Computed values

| Formula | Case | Method | Remark | a_iso for technetium-99 [MHz] | ⁹⁹Tc dipolar hyperfine constant b (A∥ = a + 2b) [MHz] |
|---|---|---|---|---|---|
| alpha-quartz SiO2 | Tc_Si, charge -1, spin 2, about C2 symmetry, nucleus: Tc with 4 O at 1.93 to 1.97 Å, part of the defect and with the most spin | hybrid DFT (HSE06) | transition-metal guests' couplings missed their lab check; the orbital term is left out, and may be large | -102 | 11.9 |